Calculated properties

We ran r2SCAN on CsCl-type CoTi (remark: without LO-TO splitting) and found that its top zone-centre optical mode is 244 1/cm.
When CdAg5Ge2 [Pmm2, orthorhombic] is calculated with PET-OMAD-S (machine-learned potential), the formation energy is 0.06 eV atom⁻¹.